Simulation summary

Within GGA-PBEsol, WMoRuNi in #25 (+1.6% strain applied along the [010] axis) is found to have an atomic volume of 14 Å3/atom.
CoRh₃P₄S₄ in #146 was studied in r²SCAN, where its E_form equals -0.8 eV atom⁻¹.